Compound	Case	Theory	Length of the forming H–H bond [Å]	Mayer bond order (MBO) of the H–H bond being formed
transition state of the gas-phase protolysis NbH3Cp2 + HI → NbH2Cp2I + H2	on the singlet surface	ωB97X-D3(BJ)	0.77	0.82
the transition state of the gas-phase protolysis AlH(CH3)2 + HN(CH3)2 → Al(N(CH3)2)(CH3)2 + H2	singlet path	ωB97X-D3(BJ)	0.99	0.50